DFT results

Crystal & Space group & Case & Functional & Remark & Work function [eV] \\
\hline
hexagonal Ti$_3$Ni$_3$GeSi$_2$ (10-10) & P-62m, #189 & 15.8 Å film & r2SCAN & - & 3.56 \\
tetragonal Hf$_2$CN (100) & P4/nmm, #129 & 8.0 Å film & PBEsol & - & 3.27 \\
hexagonal Nb$_4$B$_2$SnGe (11-20) & P-6m2, #187 & 8.2 Å film & HSE06 & - & 3.92 \\
Ir2Si & Pnma & (010) surface, 6.0 Å film & r2SCAN & - & 5.12 \\
CuGePSe & R3m & (11-20) surface, 9.6 Å film & PBEsol & - & 4.87 \\
monoclinic Y$_5$HfP$_6$ (010) & C2/m, #12 & 11.7 Å film & r2SCAN & - & 3.22 \\
tetragonal Ti$_2$WNi (110) & P4/mmm, #123 & 6.6 Å film & HSE06 & - & 4.45 \\
RbK2PtO4 (rubidium potassium platinum oxide) & #119 & (100) surface, 9.5 Å thin film & PBEsol & - & 4.46 \\
tetragonal Sn$_3$Te (110) & P4/mmm, #123 & 9.2 Å film & HSE06 & - & 3.92 \\
hexagonal TiIrGe (11-20) & P-6m2, #187 & 6.4 Å film & HSEsol & - & 4.51 \\
tetragonal Fe$_3$Co (100) & P4/nmm, #129 & 5.6 Å film & HSE06 & - & 3.54 \\
rhombohedral CoCu$_5$Al (11-20) & R3m, #160 & 5.1 Å film & PBEsol & - & 4.40 \\
tetragonal HfCo$_2$B$_2$ (100) & I4/mmm, #139 & 6.8 Å film & mBEEF & - & 4.62 \\
SrCa5Zn4 & P4/mmm & (101) surface, 10.8 Å film & r2SCAN & - & 3.11 \\
orthorhombic Ca$_2$Ni (001) & Cmcm, #63 & 4.0 Å film & HISS & - & 2.54 \\
orthorhombic IrRh (100) & Pmmn, #59 & 12.1 Å film & LDA & - & 4.86 \\
tetragonal ZrNiSi (001) & I4/mmm, #139 & 12.9 Å film & rMS-RPBEl & - & 2.68 \\
trigonal AuAgCuIn (11-20) & P3m1, #156 & 6.0 Å film & SOGGA & - & 4.43 \\
HfTi2Zn3 & P4/mmm & (110) surface, 8.9 Å film & PBEsol & - & 4.51 \\
Sc6Sb5Te & C2/m & (010) surface, 12.3 Å film & PBEsol & - & 4.13 \\
monoclinic Pt$_3$TaTeSe$_7$ & Pm, #6 & two-dimensional crystal, 2 layers & rVV10 & doubtful & 4.93 \\
tetragonal CaRuCoSi$_2$ (100) & I-4m2, #119 & 12.0 Å film & HSEsol & - & 4.24 \\
tetragonal GaGe$_2$Bi (110) & I-42d, #122 & 6.4 Å film & PBEsol & - & 4.40 \\
trigonal Hf$_2$PdNi$_3$Al$_2$ (11-20) & P3m1, #156 & 8.2 Å film & r²SCAN+rVV10 & - & 4.51 \\
Zn2Al7 & P-31m & (10-10) surface, 4.2 Å film & PBEsol & - & 4.35 \\
hexagonal SrLa$_2$Cu$_6$ (10-10) & P6/mmm, #191 & 19.1 Å film & r²SCAN+SOC & - & 3.30 \\
Sc6Au5Ag & - & (010) film, about 7 Å thick ({110} on the underlying cubic axes), with Pd for the outermost Au & PBEsol & - & 3.49 \\
tetragonal FeCoZn (110) & I4mm, #107 & 10.1 Å film & HSE06 & - & 4.90 \\
tetragonal Zr$_5$RuFe$_4$ (101) & P4/mmm, #123 & 6.2 Å film & HSE06 & - & 3.62 \\
tetragonal Nb$_8$Sn (110) & I4/mmm, #139 & 13.9 Å film & PBEsol & - & 4.65 \\
Nb3W & R-3m & (0001) surface, 3.7 Å film & r2SCAN & - & 3.70 \\
tetragonal Mg$_5$ZnGa$_4$ (110) & P4/mmm, #123 & 7.0 Å film & r²SCAN+SOC & doubtful: the cells may differ in a second way, such as a distortion that only some of them made, so their differences needn't come from the stated change & 4.03 \\